Simulation summary

formula, space group, case, theory, remark, result
amorphous phase of In-Ga-Zn-O with 1:3:2 cation stoichiometry, -, "Zn atom (bonded to 5 O; to 4 O without the defect; 2.50 Å from the defect) at an O vacancy holding two H (charge +2; as one H on metal and a hydroxyl; the missing O was bonded to 1 Ga and 3 Zn; nearest metals Zn at 1.8 Å, Zn at 1.9 Å, Ga at 2.2 Å, Zn at 2.9 Å and Ga at 3.3 Å)", r2SCAN, "not checked against measurements; a learned potential made the glass; without the cell's charged background, about 0.2 eV higher per unit of positive charge; with the core hole its sign may differ", initial-state zinc 1s core-electron binding energy minus its mean value in the film without defects -0.41 eV; initial-state Zn 1s core-level binding energy shift relative to the same atom in the defect-free structure 0.07 eV
Ag interstitial in a-Zn2SiO4, -, "net charge +1, mean of per-cell minimum-energy sites", r2SCAN, this method missed its lab check; a learned potential made the glass, distance from Ag to its nearest neighbor 2.17 Å
RuSi, Pm-3m, "La dissolved, element-rich limits at μi = μi(pure element) or where a vacancy formation energy reaches zero, other compounds neglected", r2SCAN, this method missed its lab check, "Ru-rich equilibrium activation enthalpy of diffusion via V_Si, with its most stable site as the zero of energy 1.51 eV; equilibrium activation energy for diffusion by the Si vacancy mechanism, relative to its most stable site (Si-rich limit) 1.78 eV"
(01-12)-oriented InF3 surface, -, "ligand transfer F* + AlCl(CH3)2 → CH3* + AlFCl(CH3), which hands CH3 to a top In atom (originally bonded to 6 F), surface unit cell of 1.17 nm²", rev-vdW-DF2//r2SCAN+rVV10, r2SCAN+rVV10 missed its lab check on barriers; a more strongly bound state lies off this path, "Ea,overall (largest rise from any state to a later one, incl. desorption) 1.47 eV"
amorphous oxide of Ga and Zn in the atomic ratio 1:1, -, hydroxyl's O at interstitial H (charge +1), LAK with a full core hole on r2SCAN geometries, such values missed their lab check; a learned potential made the glass; some sites include a lasting rearrangement of the glass, "mean O K-edge XAS centroid shift for the 9 sites bonded to 1 Ga and 2 Zn, relative to the same atom in the defect-free structure 0.88 eV; per-atom defect-induced shift of the O K-edge centroid, averaged over the 5 O sites coordinated by 3 Zn 0.89 eV"
Pt at the coincidence-site-lattice interface Ru(0001)/β-Si3N4(0001), -, "1 solute per 1.58 nm², 25:3 surface unit cell match, twist angle 30°, Si3N4 strain 2.6% and 2.6%", PBEsol, "the same calculation in r2SCAN missed its lab check; an idealized interface, with no sites tried inside the Si3N4; the fracture surfaces are metastable; includes a transfer of charge that parted faces wouldn't have", "change in ideal work of separation per segregant atom, Rice-Wang thermodynamic model, segregant on the Si3N4 fracture surface (negative if embrittling) 1.31 eV"
F-terminated m-HfO2(-111) (18.3 F nm⁻²), -, "reaction Hf(CH3COO)3* + F* + CH3COOH(g) → Hf(CH3COO)4* + HF(g) at a top Hf atom (originally bonded to 6 F; already out on the surface, 6.3 Å from its lattice site), for a reconstructed variant of the surface, lateral cell area 1.31 nm²", r2SCAN+rVV10, "not checked against measurements; crowded by its periodic images; includes a rearrangement of the surface; the surface has many rebuilt forms, and lower ones may exist; the surface is metastable, as it has a lower form", reaction energy of the ligand uptake step -0.24 eV
a-InGaZnO4 obtained at a quenching rate of 270 K ps⁻¹, -, "O atom (bonded to 2 In, 1 Ga and 1 Zn; 3.29 Å from the defect) at an O vacancy with one H 2.3 Å away (charge -1; as H on metal; the missing O was bonded to 2 In and 2 Zn; the metals nearest to the vacant site are Zn at 1.6 Å, In at 1.8 Å, Zn at 1.9 Å, In at 2.3 Å and Ga at 3.4 Å)", LAK on r2SCAN geometries, "such values missed their lab check; a learned potential made the glass; it may ionize in a larger cell; metals trap two of the electrons, and in HSE06 such forms are almost never as stable as charge +1", ¹⁷O QCC (C_Q) -2.06 MHz
MgZn3Se4, P-43m, "In_Mg center, chemically ordered alloy, elemental reservoirs (Δμi = 0 for all species)", r2SCAN with HSE06 band edges, not checked against measurements, E_form (EF at midgap) 1.41 eV; ground-state defect charge for EF − EV = Eg/2 1 e
fluorosilicate glass (SiOF) with 7% F (modelled as Si36F8O68), -, "reaction Si-O + HBr → Si-Br + H-O of one molecule with one Si-O bond, at one 1.62 Å bond picked for a low transition state, with the attacked Si bonded to 1 F and 3 O, and the leaving O to 2 Si at an angle of 122° to the bond", r2SCAN on r2SCAN+rVV10 geometries, not checked against measurements; the glass is a bond-switching model, pre-reactive complex energy relative to the separated reactants (free molecule and empty glass) 0.35 eV
Pt(CH3)(NH2)(CO)2 + NH3 → Pt(NH2)2(CO)2 + CH4 (gas-phase protonolysis), -, -, PBE0-D3(BJ)//ωB97X-D3(BJ), the same calculation in ωB97M-V missed its lab check on transition metals' reaction enthalpies, 298 K reaction enthalpy 4.0 kJ mol⁻¹
β-Ga2O3 (C2/m) with Mn on 4.17% of the Ga sites (1.6×10²¹ cm⁻³), -, "periodic array of neutral dopants, site beside 6 O, at the undoped r2SCAN lattice, site symmetry m, no spin-orbit coupling", HSE06 on r2SCAN geometries, not checked against measurements, calculated undoped host band gap 4.149 eV
Si(001)/SiO2/Hf0.5Zr0.5O2 stack, -, Si atom (bonded to 4 O at 1.60 to 1.68 Å; 4.1 Å from the defect's centre; 0.9 Å into the amorphous SiO2 from the SiO2/Hf0.5Zr0.5O2 interface nearest the channel's lower face) at interstitial H (charge +1; 1.2 Å into the amorphous SiO2 from the SiO2/Hf0.5Zr0.5O2 interface nearest the channel's lower face) in a stack, r2SCAN ΔSCF on HSE06 geometries, atoms' shifts narrowly missed their lab check; one small model of the interface; a final state kept from drawing electrons into an empty level; the frozen core made Si's shifts 12% too large in test molecules; includes this model's interface dipole, Si 2p binding energy minus its mean over interior atoms of the silicon without the defect 4.22 eV
"Hf0.5Zr0.5O2 in the tetragonal P42/nmc structure with Ag replacing 6.25% of the cations, charge-balanced by vacancies on 4.69% of the O sites", -, "fully relaxed Hf15Zr15Ag2O61 supercell, one special quasi-random structure", LDA, "the same calculation in r2SCAN+rVV10 missed its lab check; the tetragonal cell is distorted, and is tetragonal only on average", "⟨ε^S⟩, static relative permittivity 28.3; ε_min^S (static, smallest principal value) 26.1; ε2^S (static, ε1^S ≤ ε2^S ≤ ε3^S, principal values) 28.2; highest principal component of the static clamped-strain permittivity 30.5"
polar o-HfO2 co-doped on the cation sublattice with Al (6.25%) and Mo (3.12%), -, "fully relaxed Hf29Al2MoO64 supercell, one special quasi-random structure", r2SCAN+rVV10, not checked against measurements, calculated band gap (counting any defect levels) 2.18 eV
clean GaAs(111)B-(2×2) surface, -, "reaction H2O(g) → OH* + H* (dissociative adsorption) at two atoms of one trimer (bare As and bare As), surface cell area 1.66 nm²", transition-state theory on HSE06-D3(BJ)//r2SCAN+rVV10, r2SCAN+rVV10 missed its lab check on barriers, "log rate (base 10, s⁻¹ per free site) with the gas at 1 Torr as the initial state, at 400 °C -15.1; log rate (base 10, s⁻¹ per free site) with the gas at 1 Torr as the initial state, at 550 °C -11.7; log rate (base 10, s⁻¹ per free site) with the gas at 1 Torr as the initial state, at 700 °C -9.4; base-10 logarithm of the rate constant (s⁻¹) at 400 °C, with the adsorbed state as the initial state -8.0; base-10 logarithm of the rate constant (s⁻¹) at 550 °C, with the adsorbed state as the initial state -4.4"